Simulation summary

DFT-r2SCAN gives La2MgCo [No. 62] a calculated density of 5.76 g/cm3, a cohesive energy (E_coh) of 3.54 eV atom⁻¹ and a N(E_F) of 0.99 per eV per atom.
r²SCAN+U predicts that vanadium monoxide [No. 166] has a calculated density of 5.49 g/cm3 and a ΔE vs. competing phases of 27 meV atom⁻¹. As measured, VO (Fm-3m) has a density of 5.76 g/cm³ (288 to 298 K).
r²SCAN+D4 predicts that C4N4S [No. 8] has a calculated density of 1.27 g/cm3.
DFT-r2SCAN predicts that FeNi3Al2Si2 [No. 1] has a calculated density of 6.23 g/cm3, a ΔE vs. competing phases of 31 meV atom⁻¹, a cohesive energy (E_coh) of 4.90 eV atom⁻¹ and a N(E_F) of 0.21 per eV per atom.
r²SCAN+U gives TiOF [Pmn21] a calculated density of 3.92 g/cm3 and a ΔE vs. competing phases of -15 meV atom⁻¹. When TiOF (rutile, P42/mnm) is measured, the density is 4.22 g/cm³ (X-ray density, X-ray cell).
DFT-r2SCAN gives MnScO3 [Cc] a calculated density of 4.53 g/cm3 and a cohesive energy (E_coh) of 6.07 eV atom⁻¹. In the lab, MnScO3 (hexagonal, LuMnO3 type, P63cm) shows a density of 4.48 g/cm³ (X-ray).
r²SCAN+rVV10 gives Cs2TiVCl6 [P-3m1] a calculated density of 3.58 g/cm3 and a cohesive energy (E_coh) of 4.05 eV atom⁻¹.
DFT-PBE gives LaMn2Al2B [P4/mmm] (no spin) a calculated density of 5.52 g/cm3, a cohesive energy (E_coh) of 4.49 eV atom⁻¹ and a N(E_F) of 0.95 per eV per atom.
r²SCAN+rVV10 gives AgBaScSe3 [Cmcm] a calculated density of 5.81 g/cm3, a ΔE vs. competing phases of 20 meV atom⁻¹ and a cohesive energy (E_coh) of 4.62 eV atom⁻¹.
r²SCAN+U predicts that tungsten tetrafluoride [No. 139] has a calculated density of 6.67 g/cm3 and a ΔE vs. competing phases of 37 meV atom⁻¹.
DFT-r2SCAN predicts that ScNb7O12 [No. 146] has a calculated density of 5.40 g/cm3, a ΔE vs. competing phases of 0 meV atom⁻¹ and a cohesive energy (E_coh) of 6.92 eV atom⁻¹.
DFT-PBE gives FeCl2 [C2221] a calculated density of 3.30 g/cm3, a ΔE vs. competing phases of 19 meV atom⁻¹ and a cohesive energy (E_coh) of 3.33 eV atom⁻¹. When FeCl2 (R-3m) is measured, the cohesive energy is 234 kcal/mol, or 3.38 eV per atom (298 K). When FeCl2 (lawrencite, R-3m) is measured, the density is 3.1 g/cm³.
DFT-r2SCAN gives Cs2TaO2N [No. 63] a calculated density of 6.37 g/cm3 and a cohesive energy (E_coh) of 5.22 eV atom⁻¹.
DFT-PBE gives lithium oxide [No. 186] a calculated density of 1.99 g/cm3, a ΔE vs. competing phases of 40 meV atom⁻¹ and a cohesive energy (E_coh) of 3.91 eV atom⁻¹. Experimentally, Li2O (Fm-3m) has a density of 2013 kg/m³ (298 K) and a cohesive energy of 279.7 kcal/mol (experimental atomization energy per formula unit).
DFT-r2SCAN predicts that CsCdAsS3 [No. 40] has a calculated density of 3.96 g/cm3 and a ΔE vs. competing phases of 44 meV atom⁻¹.
DFT-PBE predicts that Cs2SrSn4 [No. 63] has a calculated density of 3.90 g/cm3, a ΔE vs. competing phases of 103 meV atom⁻¹ and a cohesive energy (E_coh) of 2.55 eV atom⁻¹.
r²SCAN+D4 gives P4S13 [P1] a calculated density of 1.86 g/cm3 and a ΔE vs. competing phases of 97 meV atom⁻¹.
r²SCAN+rVV10 gives Rb2MgNiBr6 [No. 164] a calculated density of 4.24 g/cm3, a ΔE vs. competing phases of 19 meV atom⁻¹ and a cohesive energy (E_coh) of 3.25 eV atom⁻¹.
r²SCAN+rVV10 predicts that YbMg2Bi2 [P-3m1] has a calculated density of 7.27 g/cm3, a ΔE vs. competing phases of -82 meV atom⁻¹ and a cohesive energy (E_coh) of 2.84 eV atom⁻¹.
r²SCAN+U predicts that MnVO(PO4) [C2/c] has a calculated density of 4.04 g/cm3.
r²SCAN+rVV10 gives ThAsTe [No. 129] (treated as non-magnetic) a calculated density of 8.81 g/cm3, a cohesive energy (E_coh) of 5.34 eV atom⁻¹ and a N(E_F) of 0.21 per eV per atom.
DFT-r2SCAN gives Re2CuAl2 [No. 139] a calculated density of 11.83 g/cm3, a ΔE vs. competing phases of 23 meV atom⁻¹, a cohesive energy (E_coh) of 5.52 eV atom⁻¹ and a N(E_F) of 0.35 per eV per atom.
DFT-r2SCAN gives r-BS [R-3m] a calculated density of 2.46 g/cm3 and a cohesive energy (E_coh) of 5.05 eV atom⁻¹.
DFT-r2SCAN predicts that tetragonal Heusler Pt2MnGa has a calculated density of 14.60 g/cm3, a cohesive energy (E_coh) of 5.06 eV atom⁻¹ and a N(E_F) of 0.28 per eV per atom.
r²SCAN+rVV10 predicts that sodium bisulfate [No. 14] has a calculated density of 2.41 g/cm3, a ΔE vs. competing phases of -6 meV atom⁻¹ and a cohesive energy (E_coh) of 4.21 eV atom⁻¹. In the lab, NaHSO4 (P-1) shows a density of 2.43 g/cm³ (298 K) and a cohesive energy of 651.4 kcal/mol (standard atomization enthalpy).
r²SCAN+rVV10 gives LiH6AsO6 [P31c] a calculated density of 3.09 g/cm3 and a cohesive energy (E_coh) of 3.85 eV atom⁻¹.
DFT-r2SCAN gives K2RuBr6 [No. 139] a calculated density of 3.92 g/cm3, a ΔE vs. competing phases of -51 meV atom⁻¹ and a cohesive energy (E_coh) of 2.91 eV atom⁻¹.
DFT-PBE predicts that U3VSb5 [P63/mcm] has a calculated density of 10.39 g/cm3, a cohesive energy (E_coh) of 4.46 eV atom⁻¹ and a N(E_F) of 2.135 per eV per atom.
DFT-r2SCAN gives half-Heusler lithium zinc antimonide a calculated density of 5.27 g/cm3 and a ΔE vs. competing phases of -47 meV atom⁻¹. In experiments on LiZnSb (GaGeLi type, P63mc), the density is 5.222 g/cm³.
r²SCAN+D4 gives phosphorus oxybromide [No. 62] a calculated density of 3.23 g/cm3 and a ΔE vs. competing phases of 10 meV atom⁻¹. Experiment gives POBr3 (phase not stated) a density of 3.428 g/cm³ (90 K).
r²SCAN+rVV10 predicts that Sr2ZnO2I2 [No. 164] has a calculated density of 4.37 g/cm3, a ΔE vs. competing phases of 245 meV atom⁻¹ and a cohesive energy (E_coh) of 4.00 eV atom⁻¹.
PBE+U predicts that Li2MnF4 [No. 12] has a calculated density of 3.01 g/cm3.